| crystal | symmetry | case | functional | remark | result |
|---|---|---|---|---|---|
| TiNbAl6 | C2/m | - | WC | - | average DOS within approximately ±0.2 eV of the Fermi level 0.337 states/eV per atom |
| HfPd2Au6 | C2/m | (001)-oriented surface, film 12.3 angstroms in thickness | r²SCAN | - | average DOS within approximately ±0.2 eV of the Fermi level 0.360 states/eV per atom |
| MnAuAg | I4mm | - | LDA | - | average DOS within approximately ±0.2 eV of the Fermi level 0.343 states/eV per atom; Fermi-surface average of vF 7.296 10⁵ m/s; spin polarization near the Fermi level -12.65 %; maximum atom-resolved spin moment 3.865 Bohr magnetons |
| Ag3Te2 | P-421m | (001)-oriented surface, film 15.4 angstroms in thickness | HSE06 | - | average DOS within approximately ±0.2 eV of the Fermi level 0.553 states/eV per atom |
| PtPd5 | P-6m2 | (11-20)-oriented surface, film 5.4 angstroms in thickness | PBEsol | - | average DOS within approximately ±0.2 eV of the Fermi level 2.178 states/eV per atom |
| Pt4NiCu4 | - | (001) film, slab thickness of about 7 Å, surface indexed in the ordered cell | HSE06 | - | average DOS within approximately ±0.2 eV of the Fermi level 0.468 states/eV per atom |
| ScPtGa | Pnma | (010)-oriented surface, film 4.3 angstroms in thickness | PBEsol | - | average DOS within approximately ±0.2 eV of the Fermi level 0.744 states/eV per atom |
| BaCa | P4/nmm | (100)-oriented surface, film 14.0 angstroms in thickness | PBEsol | - | average DOS within approximately ±0.2 eV of the Fermi level 1.439 states/eV per atom |
| Co2NiCu2 | I4mm | (110)-oriented surface, film 6.9 angstroms in thickness | vdW-DF-cx | - | average DOS within approximately ±0.2 eV of the Fermi level 1.128 states/eV per atom; spin polarization near the Fermi level -70.79 %; maximum atom-resolved spin moment 1.780 Bohr magnetons |
| Ba2PtAl2 | R-3m | (11-20) surface, 4.3 Å film | PBEsol | - | average DOS within approximately ±0.2 eV of the Fermi level 1.185 states/eV per atom |
| Pt2Sn3 | R-3c | (10-11)-oriented surface, film 8.3 angstroms in thickness | SG4 | doubtful | average DOS within approximately ±0.2 eV of the Fermi level 0.505 states/eV per atom |
| Ca4Pd2Au | R-3m | (10-11)-oriented surface, film 12.7 angstroms in thickness | HSE06 | - | average DOS within approximately ±0.2 eV of the Fermi level 0.415 states/eV per atom |